{"compound": "LaCuSe2", "space_group": "P21/c", "method": "r2SCAN", "Fröhlich coupling α of the electrons": 0.92, "binding of the electrons' large polaron [meV]": 20.9, "mass of the electrons' large polaron [mₑ]": 0.492, "Fröhlich coupling α of the holes": 0.99, "binding of the holes' large polaron [meV]": 22.7, "mass of the holes' large polaron [mₑ]": 0.523}